{"compound": "(101)-oriented NbGa3 surface", "space_group": "No. 139", "method": "r²SCAN", "E_surf [J/m^2]": 1.46}
{"compound": "Na3GaO2(O2)", "space_group": "No. 2", "system": "(001) slab", "method": "r²SCAN", "E_surf [J/m^2]": 0.48}
{"compound": "(101)-oriented LiCuGaAlS4 surface", "space_group": "No. 17", "method": "r²SCAN+rVV10", "E_surf [J/m^2]": 0.74}
{"compound": "θ-Al2O3", "space_group": "C2/m", "system": "(100) surface", "method": "r²SCAN", "E_surf [J/m^2]": 0.81, "experiment": "Al2O3 (phase not stated): mean surface energy = 0.905 J/m² (polycrystal)"}